{"compound": "β-Si3N4", "space_group": "P63/m", "system": "Er on Si's site, charge -1, no free-carrier scattering, averaged over directions", "method": "PBEsol (partly with r2SCAN force constants) + T-matrix and Boltzmann transport", "remark": "the same calculation in r2SCAN missed its lab check on dopants that give free carriers; the defect's scattering is probably a little low; this method makes the pure crystal's conductivity far too high", "phonon thermal conductivity at room temperature and a defect density of 1 × 10¹⁷ cm⁻³ [W/m·K]": 162, "phonon heat conductivity for 1 × 10¹⁸ defects per cubic centimetre at room temperature [W/m·K]": 152, "phonon contribution to the thermal conductivity at room temperature with 1 × 10¹⁹ defects per cm³ [W/m·K]": 108, "lattice thermal conductivity κ_L (300 K, 1e20 defects/cm³) [W/m·K]": 41.8}
{"compound": "2H-AlN", "system": "Ru_Al center, defects of charge +1, no scattering by free electrons or holes, mean over crystal directions", "method": "r2SCAN + T-matrix and Boltzmann transport", "remark": "this method missed its lab check on dopants that give free carriers; the defect's scattering is probably a little low", "phonon thermal conductivity at room temperature and a defect density of 1 × 10¹⁷ cm⁻³ [W/m·K]": 342, "phonon heat conductivity for 1 × 10¹⁸ defects per cubic centimetre at room temperature [W/m·K]": 328, "phonon contribution to the thermal conductivity at room temperature with 1 × 10¹⁹ defects per cm³ [W/m·K]": 262, "lattice thermal conductivity κ_L (300 K, 1e20 defects/cm³) [W/m·K]": 131, "phonon thermal conductivity at room temperature and a defect density of 1 × 10²¹ cm⁻³ [W/m·K]": 39.3}
{"compound": "c-BN", "system": "C_B center, q = +1, without phonon-carrier scattering", "method": "HSE06 (partly with r2SCAN force constants) + T-matrix and Boltzmann transport", "remark": "the same calculation in r2SCAN missed its lab check on dopants that give free carriers; the defect's scattering is probably a little low", "phonon thermal conductivity at room temperature and a defect density of 1 × 10¹⁷ cm⁻³ [W/m·K]": 905, "phonon heat conductivity for 1 × 10¹⁸ defects per cubic centimetre at room temperature [W/m·K]": 904, "phonon contribution to the thermal conductivity at room temperature with 1 × 10¹⁹ defects per cm³ [W/m·K]": 899, "lattice thermal conductivity κ_L (300 K, 1e20 defects/cm³) [W/m·K]": 851, "phonon thermal conductivity at room temperature and a defect density of 1 × 10²¹ cm⁻³ [W/m·K]": 627}
{"compound": "monoclinic ZrO2", "system": "Zn_Zr center, charge state -2, free-carrier scattering neglected, defect concentration 1 × 10²⁰ cm⁻³, directionally averaged", "method": "HSE06 (partly with r2SCAN force constants) + T-matrix and Boltzmann transport", "remark": "the same calculation in r2SCAN missed its lab check on dopants that give free carriers; the defect's scattering is probably a little low; the host's anharmonic force constants fit less well than usual", "lattice thermal conductivity κ_L at room temperature including only the force-constant perturbation of the defect [W/m·K]": 8.50}
{"compound": "rhombohedral GaInZnO4", "space_group": "R3m, No. 160", "system": "Li_Ga center, modeled as ordered, 1 x 10^20 defects per cm^3 of charge -2, ignoring phonon scattering by free carriers, mean over all directions", "method": "HSE06 (partly with r2SCAN force constants) + T-matrix and Boltzmann transport", "remark": "the same calculation in r2SCAN missed its lab check on dopants that give free carriers; the defect's scattering is probably a little low; the real, disordered material conducts heat much less well", "phonon thermal conductivity k_ph at room temperature for a Casimir length of 20 nm [W/m·K]": 5.18, "phonon thermal conductivity k_ph at room temperature for a Casimir length of 100 nm [W/m·K]": 9.01, "phonon thermal conductivity k_ph at room temperature for a Casimir length of 1000 nm [W/m·K]": 15.1}
{"compound": "cubic BAs", "space_group": "F-43m, No. 216", "system": "Sb_B center, q = +2, without phonon-carrier scattering", "method": "r2SCAN + T-matrix and Boltzmann transport", "remark": "this method missed its lab check on dopants that give free carriers", "phonon thermal conductivity at room temperature and a defect density of 1 × 10¹⁷ cm⁻³ [W/m·K]": 1420, "phonon heat conductivity for 1 × 10¹⁸ defects per cubic centimetre at room temperature [W/m·K]": 1190, "phonon contribution to the thermal conductivity at room temperature with 1 × 10¹⁹ defects per cm³ [W/m·K]": 542, "lattice thermal conductivity κ_L (300 K, 1e20 defects/cm³) [W/m·K]": 143, "phonon thermal conductivity at room temperature and a defect density of 1 × 10²¹ cm⁻³ [W/m·K]": 42.9}
{"compound": "B4 ZnO", "system": "As_Zn center, charge state +1, free-carrier scattering neglected, defect concentration 1 × 10²⁰ cm⁻³, directionally averaged", "method": "PBEsol (partly with r2SCAN force constants) + T-matrix and Boltzmann transport", "remark": "the same calculation in r2SCAN missed its lab check on dopants that give free carriers; rough, as an atom is too loosely held to be harmonic; rough, as it relaxed to another structure than r2SCAN's; that move may be an artifact of one k-point", "κ_lat at room temperature with the defects modeled as pure mass disorder [W/m·K]": 46.1}
{"compound": "cubic C", "space_group": "Fd-3m, No. 227", "system": "H_C center, charge state 0, 1 unpaired spin, H displaced from the lattice site", "method": "r2SCAN + T-matrix and Boltzmann transport", "remark": "this method missed its lab check; leaves out scattering by the defect's spin or reorientation; rough, as it's largely extrapolated to long waves", "phonon thermal conductivity at room temperature and a defect density of 1 × 10²¹ cm⁻³ [W/m·K]": 243}
{"compound": "corundum-type Ga2O3", "system": "Y_Ga center, uncharged defects, concentration 1×10^20 cm^-3", "method": "PBEsol (partly with r2SCAN force constants) + T-matrix and Boltzmann transport", "remark": "the same calculation in r2SCAN missed its lab check", "κ_L (⊥ c, 300 K) [W/m·K]": 13.5, "phonon thermal conductivity parallel to the c-axis at room temperature [W/m·K]": 13.3}
{"compound": "cubic AlP", "system": "Na_Al center, net charge -2 per defect, number density 1 x 10^20/cm^3, scattering by free charge carriers excluded", "method": "PBEsol (partly with r2SCAN force constants) + T-matrix and Boltzmann transport", "remark": "the same calculation in r2SCAN missed its lab check on dopants that give free carriers; the defect's scattering is probably a little low", "lattice thermal conductivity κ_L at room temperature including only the force-constant perturbation of the defect [W/m·K]": 37.5}
{"compound": "4H-SiC", "system": "F_C center, 4H structure, h site of the C sublattice, defect charge +3, 1 × 10^20 defects per cm³, scattering by free carriers omitted", "method": "HSE06 (partly with r2SCAN force constants) + T-matrix and Boltzmann transport", "remark": "the same calculation in r2SCAN missed its lab check on dopants that give free carriers; the defect's scattering is probably a little low; rough, as a distortion around the defect is nearly unstable", "κ_L (⊥ c, 300 K) [W/m·K]": 202, "phonon thermal conductivity parallel to the c-axis at room temperature [W/m·K]": 172}
{"compound": "α-Al2O3", "space_group": "R-3c", "system": "Pd on Al's site, charge +1, no free-carrier scattering, 1e20 defects/cm³, averaged over directions", "method": "HSE06 (partly with r2SCAN force constants) + T-matrix and Boltzmann transport", "remark": "the same calculation in r2SCAN missed its lab check on dopants that give free carriers; the defect's scattering is probably a little low", "phonon thermal conductivity k_ph at room temperature for a Casimir length of 20 nm [W/m·K]": 11.1, "phonon thermal conductivity k_ph at room temperature for a Casimir length of 100 nm [W/m·K]": 17.3, "phonon thermal conductivity k_ph at room temperature for a Casimir length of 1000 nm [W/m·K]": 25.0}
{"compound": "alpha-GaN", "system": "O_i center, neutral defects, 1 × 10²⁰ cm⁻³, directionally averaged", "method": "r2SCAN + T-matrix and Boltzmann transport", "remark": "this method missed its lab check; rough, as an atom is too loosely held to be harmonic", "lattice thermal conductivity at room temperature with defect scattering from force-constant changes only (defect mass neglected) [W/m·K]": 105}
{"compound": "diamond cubic Si", "system": "Ti_Si center, uncharged", "method": "HSE06 (partly with r2SCAN force constants) + T-matrix and Boltzmann transport", "remark": "the same calculation in r2SCAN missed its lab check; from a small supercell, whose images affect the defect strongly", "phonon thermal conductivity at room temperature and a defect density of 1 × 10¹⁷ cm⁻³ [W/m·K]": 173, "phonon heat conductivity for 1 × 10¹⁸ defects per cubic centimetre at room temperature [W/m·K]": 168, "phonon contribution to the thermal conductivity at room temperature with 1 × 10¹⁹ defects per cm³ [W/m·K]": 139, "lattice thermal conductivity κ_L (300 K, 1e20 defects/cm³) [W/m·K]": 78.0}
{"compound": "zinc-blende InP", "space_group": "F-43m", "system": "Cl on P's site, charge +2, no free-carrier scattering, 1e20 defects/cm³", "method": "PBEsol (partly with r2SCAN force constants) + T-matrix and Boltzmann transport", "remark": "the same calculation in r2SCAN missed its lab check on dopants that give free carriers; the defect's scattering is probably a little low", "lattice thermal conductivity κ_L at room temperature including only the force-constant perturbation of the defect [W/m·K]": 18.6}
{"compound": "cubic BP", "system": "Ti_B center, charge state +1, off-center Ti, free-carrier scattering neglected, defect concentration 1×10²⁰ cm⁻³", "method": "PBEsol (partly with r2SCAN force constants) + T-matrix and Boltzmann transport", "remark": "the same calculation in r2SCAN missed its lab check on dopants that give free carriers; from a small supercell, whose images affect the defect strongly", "κ_lat at room temperature with the defects modeled as pure mass disorder [W/m·K]": 234, "lattice thermal conductivity κ_L at room temperature including only the force-constant perturbation of the defect [W/m·K]": 184}